MS-B86bl run on RhPt2Mg3 in P4/mmm finished: DOS within ~0.2 eV of EF = 0.269 states/eV per atom
HSE12s+SOC run on AgIr7 in P4/mmm, -1.5% biaxial strain in the (110) plane, other dimensions held finished: DOS within ~0.2 eV of EF = 0.651 states/eV per atom, strain energy = 14.25 meV atom⁻¹, ⟨σ∥⟩ (tension positive) = -11.25 GPa